GGA-PBE gives hexagonal F3 Li1 Mn1 (space group P6322, hexagonal) (remark: not the ground state) a formation energy per atom of -2.6 eV per atom.

LDA gives h-BN (space group P63/mmc) (+1% uniaxial strain along [0001]) an energy difference ΔE with respect to the unstrained lattice of 0.030 meV atom⁻¹ and a uniaxial stress σ (positive in tension) of 0.276 GPa.

GGA-PBE gives trigonal ordered Cd0.5Zn0.5O (space group P3m1, trigonal) (+1.5% biaxial strain in the (0001) plane) an energy difference ΔE with respect to the unstrained lattice of 2.599 meV atom⁻¹ and an average in-plane stress (tensile positive) of 1.991 GPa.

GGA-PBEsol predicts that Li2Ag (space group P6/mmm) has an electronic density of states near the Fermi level (within about 0.2 eV) of 0.364 states/eV per atom, a ⟨vF⟩ of 7.908 10⁵ m/s, a modulus of rigidity (Hill average) of 15.28 GPa, an E_VRH of 40.33 GPa, a C11 of 54.14 GPa and a C12 of 26.74 GPa.

LDA gives rhombohedral Al1 Ga1 O3 (space group R32, rhombohedral) (R32 order with 12% unlike pairs) (remark: doubtful: it includes the strain energy of another functional's geometry) a relative energy vs. R-3 ordering of 7.907 meV atom⁻¹.

GGA-PBEsol gives tetragonal N5 Ti1 W4 (space group I4/m, tetragonal) (at 3 GPa) a volume of 10 Å³/atom.

GGA-PBE gives CaCdF4 (space group Cmmm) a me* of 0.58 m₀.

PET-OMat-S (machine-learned potential) gives trigonal Al2 As1 In1 P2 (space group P3m1, trigonal) a C44 of 31.69 GPa.